DFT results

When the O atom (of those within 4 Å) whose 1s level changes most at an O vacancy (charge +2) in amorphous In-Ga-Zn-O (In:Ga:Zn = 1:1:4) is calculated with r²SCAN with half a core hole (remark: such values missed their lab check; a learned potential made the glass; some sites include a lasting rearrangement of the glass), the O K-edge absorption centroid shift relative to the same atom without the defect, averaged over 16 sites is -0.21 eV, the shift of the intensity-weighted mean energy of the oxygen K-edge absorption from the same atom's defect-free value, minimum over 16 sites is -1.05 eV, the defect-induced shift of the O K-edge XAS centroid for the same atom (highest of 16 sites) is 0.21 eV, the O K-edge XAS centroid shift std. dev. (1σ, 16 sites) is 0.30 eV, the shift of the centroid of the O K-edge absorption (relative to the same atom without the defect, mean over the 4 sites where it's bonded to 1 In, 1 Ga and 1 Zn) is -0.08 eV and the shift of the centroid of the O K-edge absorption (relative to the same atom without the defect, mean over the 3 sites where it's bonded to 4 Zn) is -0.13 eV.

When a hydroxyl's O at interstitial H (charge +1) in amorphous In-Ga-Zn-O (In:Ga:Zn = 2:2:1) is calculated with LAK with a full core hole on r²SCAN geometries (remark: such values missed their lab check; a learned potential made the glass; some sites include a lasting rearrangement of the glass), the O K-edge absorption centroid shift relative to the same atom without the defect, averaged over 16 sites is 0.92 eV, the shift of the intensity-weighted mean energy of the oxygen K-edge absorption from the same atom's defect-free value, minimum over 16 sites is 0.65 eV, the defect-induced shift of the O K-edge XAS centroid for the same atom (highest of 16 sites) is 1.37 eV, the O K-edge XAS centroid shift std. dev. (1σ, 16 sites) is 0.21 eV, the O K-edge absorption centroid shift relative to the same atom without the defect, averaged over the 3 sites coordinated by 1 Ga and 1 Zn is 0.77 eV and the O K-edge absorption centroid shift relative to the same atom without the defect, averaged over the 3 sites coordinated by 1 In and 1 Ga is 1.16 eV.